Calculated properties

Task: estimate the time-dependent r2SCAN result for Li2CuO2 (Immm).
Answer: main peak of electron energy loss by TDDFT 22.5 eV

Q: What does time-dependent r2SCAN give for Ru2Sc7Te2 (Imm2, no. 44)?
A: The main peak of electron energy loss by TDDFT is 16.0 eV.

Q: What does time-dependent r2SCAN give for Mo5GaC2 (Immm)?
A: The main peak of electron energy loss by TDDFT is 24.7 eV.

Task: estimate the time-dependent r2SCAN result for SrAlRuO5 (C2/c).
Answer: main peak of electron energy loss by TDDFT 31.3 eV